rev-vdW-DF2 predicts that CH$_{3}$C(CH)C(CH$_{2}$)CH$_{3}$ on Ru(10-15) (remark: this method missed its lab check) has a formation energy relative to CH$_{4}$(g) and H$_{2}$(g) of 3.45 eV.

r2SCAN+rVV10//rev-vdW-DF2 gives cyclo[CH(O)CHCHCHCH] adsorbed on Mo(110) (remark: the same calculation in rev-vdW-DF2 missed its lab check) a formation energy (gas-phase references: H$_{2}$O, CH$_{4}$, H$_{2}$) of 3.85 eV.

HISS gives a substitutional nitrogen impurity (N_O) in amorphous InGaZnO$_{4}$ prepared by melt quenching at 270 K/ps (O site, host d(O–Zn) = 1.89, 1.95, 2.10 Å and d(O–In) = 2.17 Å, E$_{F}$ = E$_{CBM}$, μ = ½E(N$_{2}$) and ½E(O$_{2}$)) (remark: a learned potential made the glass; not checked against measurements, and a related check on crystals missed; one site in one model) a charged-state formation energy (q = +1) of 5.90 eV and a charged-state formation energy (q = -1) of 3.15 eV.